Computed values

Q: What does r2SCAN give for the (11-20) surface of BaLaPd2P2 (P-3m1) (6.3 Å film)?
A: The average distance from each atom to its closest neighbor is 2.630 Å, the film thickness (nucleus to nucleus) is 4.573 Å and the shortest interatomic distance is 2.365 Å.

Q: What does r2SCAN give for a (101) slab of tetragonal V3Mo2Rh intermetallic (P4/mmm) (11.5 Å film)?
A: The average distance from each atom to its closest neighbor is 2.525 Å, the film thickness (nucleus to nucleus) is 10.21 Å and the shortest interatomic distance is 2.388 Å.

Q: What does r2SCAN give for a (110) slab of tetragonal YScPd2 intermetallic (P4/mmm) (9.5 Å film)?
A: The average distance from each atom to its closest neighbor is 2.781 Å, the film thickness (nucleus to nucleus) is 7.455 Å and the shortest interatomic distance is 2.697 Å.

Q: What does r2SCAN give for a (10-10) slab of trigonal MgLaNi2As2 (magnesium lanthanum nickel arsenide) (P-3m1) (10.7 Å film)?
A: The average distance from each atom to its closest neighbor is 2.495 Å, the film thickness (nucleus to nucleus) is 9.537 Å and the shortest interatomic distance is 2.224 Å.

Q: What does r2SCAN give for a (11-20) slab of hexagonal SrRuGe3 (strontium ruthenium germanide) (P63/mmc) (9.2 Å film)?
A: The average distance from each atom to its closest neighbor is 2.566 Å, the film thickness (nucleus to nucleus) is 8.586 Å and the shortest interatomic distance is 2.357 Å.

Task: estimate the PBEsol result for a (11-20) slab of trigonal UV2O6 (uranium vanadium oxide) (P-31m) (4.9 Å film).
Answer: average distance from each atom to its closest neighbor 1.859 Å, film thickness (nucleus to nucleus) 3.727 Å and shortest interatomic distance 1.765 Å

Task: estimate the r2SCAN result for a (100) slab of tetragonal ZrMo4 intermetallic (I4/m) (7.2 Å film).
Answer: average distance from each atom to its closest neighbor 2.630 Å, film thickness (nucleus to nucleus) 5.728 Å and shortest interatomic distance 2.529 Å

Q: What does HSE06 give for the (010) surface of Ba2ZnAsSb (P21/m) (11.5 Å film)?
A: The average distance from each atom to its closest neighbor is 2.718 Å, the film thickness (nucleus to nucleus) is 9.569 Å and the shortest interatomic distance is 2.245 Å.

Q: What does r2SCAN give for a (001) slab of tetragonal CoNi2 intermetallic (I41/amd) (15.5 Å film)?
A: The average distance from each atom to its closest neighbor is 2.424 Å, the film thickness (nucleus to nucleus) is 13.73 Å and the shortest interatomic distance is 2.406 Å.

Q: What does r2SCAN give for the trigonal palladium trifluoride (10-10) surface (P321) (15.6 Å film)?
A: The average distance from each atom to its closest neighbor is 1.950 Å, the film thickness (nucleus to nucleus) is 13.52 Å and the shortest interatomic distance is 1.851 Å.

Task: estimate the r2SCAN result for a (100) slab of tetragonal Ir4Pt5 intermetallic (I4/mmm) (16.5 Å film).
Answer: average distance from each atom to its closest neighbor 2.656 Å, film thickness (nucleus to nucleus) 14.94 Å and shortest interatomic distance 2.537 Å

Task: estimate the r2SCAN result for the tetragonal indium antimonide (101) surface (P42/mnm) (12.0 Å film).
Answer: average distance from each atom to its closest neighbor 2.811 Å, film thickness (nucleus to nucleus) 10.32 Å and shortest interatomic distance 2.766 Å

Q: What does r2SCAN give for the (100) surface of Hf2Te3 (P21/m) (13.9 Å film)?
A: The average distance from each atom to its closest neighbor is 2.852 Å, the film thickness (nucleus to nucleus) is 13.63 Å and the shortest interatomic distance is 2.768 Å.

Q: What does PBEsol give for a (110) slab of tetragonal AuIn8 intermetallic (I4/mmm) (13.9 Å film)?
A: The average distance from each atom to its closest neighbor is 3.150 Å, the film thickness (nucleus to nucleus) is 11.55 Å and the shortest interatomic distance is 3.126 Å.

Q: What does r2SCAN give for the (10-10) surface of Ti6MnP2 (P-62m) (11.7 Å film) (remark: doubtful)?
A: The average distance from each atom to its closest neighbor is 2.469 Å, the film thickness (nucleus to nucleus) is 10.31 Å and the shortest interatomic distance is 2.340 Å.

Task: estimate the r2SCAN result for a (11-20) slab of hexagonal TiAgIn intermetallic (P63/mmc) (7.0 Å film).
Answer: average distance from each atom to its closest neighbor 2.837 Å, film thickness (nucleus to nucleus) 5.102 Å and shortest interatomic distance 2.757 Å